Calculated properties

- Ga7BN8 (space group No. 6): PET-OMAD-S (machine-learned potential) V/N 10.5 A^3/atom
- molybdenum disulfide, 2D sheet, +1.5% biaxial strain in its plane: LDA calculated smallest direct gap 1.680 eV
- Ge3As4 (space group I-43d), +0.8% biaxial strain in the (001) plane: HSEsol calculated smallest direct gap 0.212 eV
- wurtzite magnesium oxide: HSE06@PBE calculated smallest direct gap 4.989 eV; vs experimental value: MgO (Fm-3m): band gap 7.8 eV (direct)
- Ta4ZrN5 (space group P-6m2), on the lattice of Ta4NbN5: GGA-PBE electronic DOS in a window of about ±0.2 eV centered on the Fermi energy 0.219 states/eV per atom
- pyrite-type SiO2 (space group Pa-3): WC calculated VBM–CBM gap 4.27 eV; vs experimental value: SiO2 (amorphous): band gap 9.3 eV (photoconductivity)
- CdZnMn4O8 (space group F222), +1.5% biaxial strain in the (001) plane: LDA+U net magnetization 0.00 Bohr magnetons per atom
- ordered Ge0.625Si0.375 (space group No. 156): GFN1-xTB (tight binding) V/N 23.4 A^3/atom
- Sr2Mn2O5 (space group No. 55), -1.5% biaxial strain in the (010) plane: MACE-MPA-0 (machine-learned potential) (remark: not the ground state) energy relative to the unstrained structure 2.840 meV atom⁻¹, avg. in-plane stress (+ = tension) -2.327 GPa
- ordered Hf0.75Zr0.25O2 (space group No. 25): rev-vdW-DF2 calculated VBM–CBM gap 4.47 eV
- CaSrHf2O6 (space group P4/mmm): HSE06@PBE calculated VBM–CBM gap 5.57 eV
- HfPtSe4, 2D sheet: SCAN calculated smallest direct gap 1.083 eV
- LiFeSO4 (space group No. 63): r²SCAN largest atomic spin magnetic moment 2.990 Bohr magnetons
- YScAlN3 (space group P3m1), -1.2% uniaxial strain along [1-100]: PET-OMAD-S (machine-learned potential) (remark: without LO-TO splitting) highest optical phonon frequency at Γ 678 cm⁻¹
- γ-copper(I) iodide (space group No. 216): LDA hole conductivity effective mass (directional harmonic mean) 0.349 m_e; vs experimental value: hole mass 1.4 m_e (from emission band temperature shift, exciton-electron collision emission)
- indium monosulfide, 2D sheet, +2.4% biaxial strain in its plane: revTPSS calculated VBM–CBM gap 1.70 eV
- NbW2MoSe8 (space group No. 25), +3% uniaxial strain along [001]: PBE+D3(BJ) (remark: doubtful) electronic DOS in a window of about ±0.4 eV centered on the Fermi energy 0.264 states/eV per atom
- In2AlAs3 (space group I-4m2), -2.4% biaxial strain in the (110) plane: r²SCAN lowest Γ-point phonon frequency excluding acoustic modes (imaginary reported as negative) 51.43 cm⁻¹
- TaMoS4 (space group No. 164): GGA-PBE electronic DOS in a window of about ±0.4 eV centered on the Fermi energy 0.317 states/eV per atom
- niobium diselenide (space group No. 194): PBE+D3(BJ) theoretical density 6.731 g/cc, mean nearest-neighbour (NN) spacing 2.593 Å, cell parameter a 3.426 Å, unit cell dimension c 12.18 Å, ⟨d⟩ from the Se site to its 3 NNs 2.593 Å; vs experimental value: density 6.28 g/cm³, a = 3.44 Å
- sodium thioarsenate (space group No. 114): GGA-PBE average electron effective mass 0.64 m_e
- ordered InSe0.75S0.25 (space group No. 156): MACE-MPA-0+D3(BJ) (machine-learned potential) formation energy -0.52 eV/atom
- MgCd5Se3Te3 (space group P3m1), +1% uniaxial strain along [0001]: GGA-PBEsol energy relative to the unstrained structure 0.462 meV atom⁻¹, uniaxial normal stress (compression negative) 0.536 GPa
- Hg2SSe (space group P-4m2), on the lattice of Cd2SSe: rev-vdW-DF2 (remark: without LO-TO splitting) highest optical phonon frequency at Γ 230 cm⁻¹